{"formula": "monoclinic CoFe₃Ni₆", "sg": "P2₁/m", "case": "(010) face, 6.0-Å-thick slab", "xc": "r2SCAN", "density of states within about 0.2 eV of the Fermi level [states/eV per atom]": 0.732, "spin polarisation near the Fermi level [%]": -59.96, "largest spin moment on one atom [μB]": 3.214}
{"formula": "Ti2CO", "case": "(110) film, about 8 Å thick, with V for the outermost Ti", "xc": "HSE06", "density of states within about 0.2 eV of the Fermi level [states/eV per atom]": 0.165, "spin polarisation near the Fermi level [%]": 34.94}
{"formula": "tetragonal MoPtRh", "sg": "I4mm", "case": "(110) face, 7.7-Å-thick slab", "xc": "BEEF-vdW", "density of states within about 0.2 eV of the Fermi level [states/eV per atom]": 1.175}
{"formula": "tetragonal Co₂FeNi₂Pt₅", "sg": "P4/mmm", "xc": "BEEF-vdW", "density of states within about 0.2 eV of the Fermi level [states/eV per atom]": 1.110, "spin polarisation near the Fermi level [%]": -58.80, "largest spin moment on one atom [μB]": 2.884}
{"formula": "rhombohedral Pd₂PtSe₃Te₃", "sg": "R3", "case": "nanosheet, N = 2 layers", "xc": "r²SCAN+D3(BJ)", "remark": "doubtful", "density of states within about 0.2 eV of the Fermi level [states/eV per atom]": 0.226}
{"formula": "ScSi", "sg": "Pnma", "xc": "LDA", "density of states within about 0.2 eV of the Fermi level [states/eV per atom]": 0.529}
{"formula": "monoclinic HfTe₆TiZr", "sg": "Cm", "case": "nanosheet, 1 monolayer", "xc": "HSE06+D3(BJ)", "density of states within about 0.2 eV of the Fermi level [states/eV per atom]": 0.153}
{"formula": "CaRuCoAs2", "sg": "I-4m2", "case": "(100) surface, 4.0 Å film", "xc": "HSE06", "density of states within about 0.2 eV of the Fermi level [states/eV per atom]": 0.390, "spin polarisation near the Fermi level [%]": 30.60, "largest spin moment on one atom [μB]": 1.505}
{"formula": "tetragonal GaPt₄Sc₅", "sg": "P4/mmm", "case": "(110) face, 9.3-Å-thick slab", "xc": "PBEsol", "density of states within about 0.2 eV of the Fermi level [states/eV per atom]": 0.490}
{"formula": "orthorhombic Co₂CrIr", "sg": "Cmcm", "case": "(001) face, 8.0-Å-thick slab", "xc": "PBEsol", "remark": "doubtful", "density of states within about 0.2 eV of the Fermi level [states/eV per atom]": 1.100, "spin polarisation near the Fermi level [%]": -39.09, "largest spin moment on one atom [μB]": 1.852}
{"formula": "monoclinic Ag₅Cu₃", "sg": "C2/m", "case": "(100) face, 13.5-Å-thick slab", "xc": "r²SCAN+D3(BJ)-ATM", "density of states within about 0.2 eV of the Fermi level [states/eV per atom]": 0.306}
{"formula": "tetragonal CuHfMoTi", "sg": "P4mm", "case": "(110) face, 4.6-Å-thick slab", "xc": "mTASK", "density of states within about 0.2 eV of the Fermi level [states/eV per atom]": 0.887}